Calculated properties

With r2SCAN + T-matrix and Boltzmann transport, we obtain for Er(Si) in 4H-SiC (4H polytype, quasi-cubic Si site, q = +1, spin moment 2 μ_B, defect density 1e20 cm⁻³, without phonon-carrier scattering, isotropic average) (remark: this method missed its lab check on dopants that give free carriers; the defect's scattering is probably a little low; leaves out scattering by the defect's spin or reorientation; rough, as its electronic state depends on the k-points; sensitive to a small gap between the defect's levels) a κ_L (300 K, boundary MFP 20 nm) of 24.0 W/m·K, a κ_L (300 K, boundary MFP 100 nm) of 49.4 W/m·K and a κ_L (300 K, boundary MFP 1000 nm) of 75.9 W/m·K.